AgCuZnPbTe4 (space group I-4) | PET-MAD-S 1.6 (machine-learned potential) | energy of formation: -0.25 eV per atom
TiRu2Sb (space group P4/mmm) | DFT-PBEsol | energy of formation: -0.39 eV per atom